DFT results

## CuGeO3 (space group P21/c)
r²SCAN results
Bader volume averaged over Cu sites: 9.9 Å3
Bader volume averaged over Ge sites: 6.9 Å3
Bader volume averaged over O sites: 11.4 Å3

## Sr2MgCrN4 (space group Pmmn)
r²SCAN results
ΔE$_{f}$: -0.97 eV atom⁻¹

## AgSc2S4 (space group Fd-3m)
r²SCAN results
EFG tensor eigenvalue V$_{zz}$ for Ag: 0.00 ×10²¹ V/m²
EFG tensor eigenvalue V$_{zz}$ for Sc: -0.58 ×10²¹ V/m²
(V$_{xx}$ − V$_{yy}$)/V$_{zz}$ at the Sc site: 0.00
abs(C$_{Q}$) for Sc: 3.09 MHz
highest-frequency Sc NQR line: 0.662 MHz
EFG tensor eigenvalue V$_{zz}$ for S: 4.78 ×10²¹ V/m²

## In$_{4}$As$_{3}$S (space group #121)
r2SCAN+rVV10 results
spectral extent of optical hyperbolicity: 0.00 eV
average interband ε₂ between 800 and 2500 nm: 2.3